Calculated properties

Ta2Rh2GaSb (I-42d) by r²SCAN => electrons per atom (filled shells, Ga 4p) 2.5, band centre from the valence band top (filled shells, Ga 4p) -2.20 eV, electrons per atom (filled shells, Sb 5s) 1.5, band centre from the valence band top (filled shells, Sb 5s) -10.35 eV, electrons per atom (filled shells, Sb 5p) 3.5, band centre from the valence band top (filled shells, Sb 5p) -3.81 eV